Calculations on ordered Mg0.5Hg0.5Se (11-20) (P3m1, #156) (4.3 Å slab) with DFT-LDA yield a surface energy per unit area of 0.36 J m-2.

With r2SCAN meta-GGA, we obtain for LiAsSe2 (110) (C2/m, #12) (21.6 Å slab) (remark: doubtful: the cells may differ in a second way, such as a distortion that only some of them made, so their differences needn't come from the stated change) a surface energy per unit area of 0.08 J m-2.

Calculations on gamma-lithium aluminate (001) (11.0 Å slab) with GGA-PBEsol yield a surface energy per unit area of 1.71 J m-2.

Calculations on CoNiSi4 (101) (P4/mmm, #123) (12.3 Å slab) with GGA-PBEsol yield a surface energy per unit area of 1.56 J m-2.

Calculations on Sn2SbBr (11-20) (P-6m2, #187) (6.4 Å slab) with GGA-PBEsol yield a surface energy per unit area of 0.40 J m-2.

Calculations on rubidium hexafluorosilicate (110) (Fm-3m, #225) (9.2 Å slab) with r2SCAN meta-GGA yield a surface energy per unit area of 0.22 J m-2.

With SevenNet-l3i5+D3(BJ) (machine-learned potential), we obtain for bismuth oxyselenide (100) (I4/mmm, #139) (3.9 Å slab) a surface energy per unit area of 0.63 J m-2.

Calculations on tantalum nitride (10-10) (P-62m, #189) (7.5 Å slab) with GGA-PBE yield a surface energy per unit area of 2.64 J m-2.

Calculations on Ca2GaSb (010) (Amm2, #38) (4.6 Å slab) with PET-OMAD-S (machine-learned potential) yield a surface energy per unit area of 0.73 J m-2.

With GGA-PBE, we obtain for NiCuAl2 (110) (P4/mmm, #123) (4.1 Å slab) a surface energy per unit area of 1.30 J m-2.

With GGA-PBE, we obtain for low-temperature LaIr2Si2 (100) (4.1 Å slab) a surface energy per unit area of 1.75 J m-2.

With DFT-LDA, we obtain for the (001) surface of MoCrSi2 (P21) (9.4 Å film) (remark: doubtful: it includes the strain energy of another functional's geometry) a surface energy per unit area of 2.60 J m-2.

With RPBE, we obtain for ordered Sn0.5Ge0.5O2 (001) (P21/c, #14) (7.4 Å slab) (remark: doubtful: it includes the strain energy of another functional's geometry) a surface energy per unit area of 1.15 J m-2.

Calculations on In2PBi (11-20) (R3m, #160) (4.4 Å slab) with PET-MAD-S 1.6 (machine-learned potential) yield a surface energy per unit area of 0.34 J m-2.

Calculations on delta′-dititanium nitride (100) (I41/amd, #141) (8.2 Å slab) with r2SCAN meta-GGA yield a surface energy per unit area of 2.01 J m-2.

With AM05, we obtain for Al3P2As (11-20) (P3m1, #156) (3.9 Å slab) (remark: doubtful: it includes the strain energy of another functional's geometry) a surface energy per unit area of 0.73 J m-2.

Calculations on Nb3VN4 (11-20) (P-6m2, #187) (4.4 Å slab) with GGA-PBEsol yield a surface energy per unit area of 2.77 J m-2.

With GGA-PBE, we obtain for reidite-type hafnium silicate (001) (5.3 Å slab) a surface energy per unit area of 0.87 J m-2.

With GGA-PBEsol, we obtain for ScTaB2 (100) (Pmn21, #31) (4.7 Å slab) a surface energy per unit area of 2.88 J m-2.

With DFT-LDA, we obtain for PbSnSTe (11-20) (R3m, #160) (4.4 Å slab) a surface energy per unit area of 0.31 J m-2.

Calculations on MnP-type nickel germanide (010) (3.4 Å slab) with SevenNet-l3i5 (machine-learned potential) yield a surface energy per unit area of 0.76 J m-2.

Calculations on Si3CSn2 (010) (Imm2, #44) (11.8 Å slab) with vdW-DF-cx (remark: doubtful: it includes the strain energy of another functional's geometry) yield a surface energy per unit area of 1.21 J m-2.

With MACE-MPA-0 (machine-learned potential), we obtain for ScIn3Te4 (100) (I-42m, #121) (8.3 Å slab) a surface energy per unit area of 0.09 J m-2.

With PET-MAD-S 1.6 (machine-learned potential), we obtain for the (001) surface of GeSiO4 (P21) (7.1 Å film) a surface energy per unit area of 1.70 J m-2.